Simulation summary

zinc-blende GaP [F-43m], Sb on Ga's site, net spin 1 μB at charge +1 and 0 μB at charge 0 / HSE06 (remark: other motions may carry the capture; such barriers missed their lab check, and real ones can be far lower) / Eb (Marcus), electron capture, q = +1: 0.30 eV
MgO [Fm-3m, #225], Tc at the Mg position, total spin moment of 3 μB in the +2 charge state and 2 μB in the +1 charge state / HISS (remark: the carrier changes its orbital on the way; such barriers missed their lab check, and real ones can be far lower) / Eb (Marcus), electron capture, q = +2: 1.99 eV / classical thermal barrier for hole capture from the 1D configuration-coordinate model, starting charge state +1: 0.98 eV / Marcus barrier for hole capture in charge state +1: 0.90 eV
alpha-quartz SiO2 [P3221], F on O's site next to Sn on Si's site, net spin 0 μB at charge +1 and 1 μB at charge 0, in a metastable form at charge +1 / DD-r2SCAN (remark: it has rearranged away from the named sites; one vibration describes it poorly; such barriers missed their lab check, and real ones can be far lower) / Eb (Marcus), electron capture, q = +1: 0.91 eV / Marcus barrier for hole capture in charge state 0: 1.08 eV
alpha-Al2O3 [R-3c], F on O's site next to a vacancy of O, net spin 0 μB at charge -1 and 1 μB at charge -2 / HSE06 (remark: the same atoms are lower as another defect; from an extrapolated curve; such barriers missed their lab check, and real ones can be far lower) / Eb (Marcus), electron capture, q = -1: 0.25 eV
cubic BAs, Sb at the B position, total spin moment of 0 μB in the +2 charge state and 1 μB in the +1 charge state / r2SCAN (remark: such barriers missed their lab check, and real ones can be far lower) / Eb (Marcus), electron capture, q = +2: 1.43 eV / classical thermal barrier for hole capture from the 1D configuration-coordinate model, starting charge state +1: 0.86 eV / Marcus barrier for hole capture in charge state +1: 1.04 eV
bixbyite In2O3 [Ia-3], Mo on In's site next to a vacancy of In, on the In site with 6 O neighbours at a mean 2.19 Å and the In site with 6 O neighbours at a mean 2.19 Å, net spin 1 μB at charge +3 and 0 μB at charge +2 / r2SCAN (remark: one charge is never the lowest (negative U); a lower electronic state was found; from an extrapolated curve; such barriers missed their lab check, and real ones can be far lower) / Eb (Marcus), electron capture, q = +3: 0.00 eV
cubic Y2O3 [Ia-3, #206], Al at the Y position, yttrium site having 6 oxygen neighbours, mean distance 2.28 Å, excess of spin-up over spin-down worth 2 μB at charge +2 and 1 μB at charge +1 / DD-r2SCAN (remark: the host also self-traps holes; such barriers missed their lab check, and real ones can be far lower) / Marcus barrier for hole capture in charge state +1: 0.00 eV
HfZrO4 [Pc, #7], Hf vacancy, total spin moment of 1 μB in the -1 charge state and 0 μB in the -2 charge state / r2SCAN (remark: the host also self-traps holes; such barriers missed their lab check, and real ones can be far lower) / Marcus barrier for hole capture in charge state -2: 0.00 eV